| Formula | Symmetry | Method | Remark | Magnetic moment [μB per atom] |
|---|---|---|---|---|
| CuAl2-type iron digermanide | - | r2SCAN meta-GGA | - | 0.00 |
| NdRh2In7 | I4/mmm | r2SCAN meta-GGA | 4f moments left out | 0.00 |
| La3Ni4Si4 | I4mm | r2SCAN meta-GGA | - | 0.00 |
| L12 Pt3Sn | Pm-3m | r2SCAN meta-GGA | - | 0.00 |